Simulation summary

YRuSi (P4/nmm), (100) surface, 18.7 Å film
functional: HSE06
work function: 3.69 eV

orthorhombic Au5Cu intermetallic (Cmmm, #65), (100) surface, 9.8-Å-thick slab
functional: HSE06
work function: 4.83 eV

tetragonal Ir3Zn intermetallic (I4/mmm, #139), (100) surface, 3.8-Å-thick slab
functional: r²SCAN
work function: 4.98 eV

rhombohedral YNi4GaAl2 intermetallic (R-3m, #166), (10-10) surface, 4.6-Å-thick slab
functional: PBEsol
work function: 4.05 eV

hexagonal manganese germanide Mn3Ge (P63/mmc, #194), (0001) surface, 4.1-Å-thick slab
functional: PBEsol
work function: 4.82 eV

In8Al intermetallic, (100) thin film, ca. 10 Å thick
functional: r²SCAN
work function: 3.85 eV

cubic MgHfPtPd intermetallic (F-43m, #216), (110) surface, 6.8-Å-thick slab
functional: r2SCAN+SOC
work function: 4.16 eV

tetragonal Sr2Ca2Mg intermetallic (I4/mmm, #139), (110) surface, 14.7-Å-thick slab
functional: PBEsol
work function: 2.76 eV

Zr3Co2Cu (P4/mmm), (110) surface, 4.5 Å film
functional: r²SCAN
work function: 3.72 eV

Pt5Al (P4/mmm), (110) surface, 5.9 Å film
functional: HSE06
work function: 5.36 eV

tetragonal Au2Zn2In intermetallic (P4/mbm, #127), (100) surface, 3.9-Å-thick slab
functional: HISS+SOC
work function: 4.48 eV

tetragonal Fe2Pt intermetallic (I41/amd, #141), (001) surface, 11.3-Å-thick slab
functional: PBEsol
work function: 4.95 eV